Within HISS, the HfZrGe2(010) surface (Pmc21) (10.7 Å film) (remark: doubtful: it includes the strain energy of another functional's geometry) is found to have a surface energy of 2.4 J m-2.
Within GGA-PBEsol, the NiCr2S4(001) surface (C2/m) (15.4 Å film) is found to have a surface energy of 1.4 J m-2.
the orthorhombic YPdAl(001) surface (15.3 Å film) was studied in GGA-PBEsol, where its surface energy equals 1.6 J m-2.
the MgLaZn(10-10) surface (P-62m) (12.7 Å film) was studied in r²SCAN+SOC (remark: doubtful: it includes the strain energy of another functional's geometry), where its surface energy equals 1.1 J m-2.
the Zr4CoPd(101) surface (P4/mcc) (4.1 Å film) was studied in r²SCAN, where its surface energy equals 1.8 J m-2.
Within mBEEF, the (010) surface of MgCdZnTe3 (Cm) (8.9 Å film) (remark: doubtful: it includes the strain energy of another functional's geometry) is found to have a surface energy of 0.3 J m-2.
Within HSE06, the SrNiGe3(100) surface (I4mm) (4.3 Å film) (remark: doubtful: it includes the strain energy of another functional's geometry) is found to have a surface energy of 0.8 J m-2.
Within EAM (force field), the (001) surface of PtPd4Cu4 (I4/mmm) (5.6 Å film) is found to have a surface energy of 1.7 J m-2.
Within r²SCAN, the Ga6P2As3Sb(010) surface (Cm) (12.0 Å film) is found to have a surface energy of 0.6 J m-2.
Within HSE12s, the Y3ScIn4(110) surface (P4/mmm) (7.7 Å film) (remark: doubtful: it includes the strain energy of another functional's geometry) is found to have a surface energy of 0.9 J m-2.
Within HSE06, the Ta3W5(110) surface (P4/mmm) (4.5 Å film) (remark: doubtful: it includes the strain energy of another functional's geometry) is found to have a surface energy of 3.4 J m-2.
The (001) facet of Ba2In2O5 (barium indium oxide) (C2/m) (11.9 Å film) was studied in r²SCAN, where its surface energy equals 1.1 J m-2.
Within HSE06, the YSc2N3(100) surface (Cmcm) (11.4 Å film) is found to have a surface energy of 1.6 J m-2.
Within r²SCAN+SOC, the LaYRhCu(110) surface (F-43m) (9.9 Å film) is found to have a surface energy of 0.9 J m-2.
Within WC, the Ta2WMn(110) surface (P4/mmm) (8.8 Å film) (remark: doubtful: it includes the strain energy of another functional's geometry) is found to have a surface energy of 3.1 J m-2.
Within GGA-PBEsol, the Rh2Pt(0001) surface (P-3m1) (6.6 Å film) is found to have a surface energy of 2.7 J m-2.
The (110) surface of CV2 (Pbcn) (7.1 Å film) was studied in LDA (remark: doubtful: it includes the strain energy of another functional's geometry), where its surface energy equals 3.5 J m-2.
The (11-20) facet of Ca2NCl (calcium nitride chloride) (P63/mmc) (7.2 Å film) was studied in r²SCAN+D3(BJ) (remark: doubtful: it includes the strain energy of another functional's geometry), where its surface energy equals 1.2 J m-2.
Within PET-OMat-S (machine-learned potential), the (101) surface of WCo3Al2 (P4/mmm) (10.5 Å film) is found to have a surface energy of 2.7 J m-2.
Within GGA-PBEsol, the Ta5Ru6Cu(001) surface (Immm) (13.1 Å film) is found to have a surface energy of 2.7 J m-2.
the Sc3As2S(010) surface (Immm) (10.7 Å film) was studied in mBEEF (remark: doubtful: it includes the strain energy of another functional's geometry), where its surface energy equals 0.6 J m-2.
Within PET-OMat-S (machine-learned potential), the Sc2RuIn(110) surface (P4/mmm) (4.6 Å film) is found to have a surface energy of 1.3 J m-2.
the TaNb4Mn5(101) surface (P4/mmm) (8.9 Å film) was studied in WC (remark: doubtful: it includes the strain energy of another functional's geometry), where its surface energy equals 3.6 J m-2.
the TiIrGe(001) surface (Pnma) (11.0 Å film) was studied in GGA-PBEsol, where its surface energy equals 2.4 J m-2.